Calculated properties

r²SCAN+rVV10 run on MnCo3Se4 (space group Cm, no. 8) finished: density ρ = 5.21 g cm⁻³, ΔE vs. competing phases = 61 meV/atom, cohesive energy per atom = 4.05 eV/atom
r²SCAN run on Cu3HfO5 (space group C2/m) finished: density ρ = 7.53 g cm⁻³, ΔE vs. competing phases = 213 meV/atom, cohesive energy per atom = 5.15 eV/atom, density of states at the Fermi energy = 0.05 per eV per atom
r²SCAN+U run on Cr3Al8O15 (space group P2/m, no. 10) finished: density ρ = 3.96 g cm⁻³, ΔE vs. competing phases = 57 meV/atom
r²SCAN+rVV10 run on HgAsO3 (space group P-31m, no. 162) finished: density ρ = 6.91 g cm⁻³, ΔE vs. competing phases = -8 meV/atom, cohesive energy per atom = 3.56 eV/atom
r²SCAN+rVV10 run on AsF6B (space group P-1, no. 2) finished: density ρ = 2.88 g cm⁻³, ΔE vs. competing phases = 16 meV/atom, cohesive energy per atom = 4.47 eV/atom
r²SCAN+rVV10 run on WRuO5 (space group P-1, no. 2) finished: density ρ = 7.81 g cm⁻³, ΔE vs. competing phases = 76 meV/atom, cohesive energy per atom = 5.98 eV/atom, density of states at the Fermi energy = 0.08 per eV per atom
r²SCAN run on Cr2CsF6 (space group Imma, no. 74) finished: density ρ = 4.06 g cm⁻³, ΔE vs. competing phases = 6 meV/atom, cohesive energy per atom = 4.47 eV/atom
r²SCAN+rVV10 run on CdI2-type PtO2 finished: density ρ = 11.10 g cm⁻³, cohesive energy per atom = 4.54 eV/atom [experiment: density = 10.2 g/cm³]